monoclinic zirconia (space group P2<sub>1</sub>/c, No. 14), C on the O site complexed with a vacant O site, charge -1, spin 1/2, on the O site with 4 Zr at a mean 2.21 Å and the O site with 3 Zr at a mean 2.09 Å, about C1 symmetry, nucleus: Zr with 7 O at 2.06 to 2.28 Å, 3.39 Å from the atom with the most spin; HSE06 (remark: not checked against measurements); ⁹¹Zr nuclear quadrupole coupling constant (NQCC) -24.7 MHz; quadrupole asymmetry parameter 0.17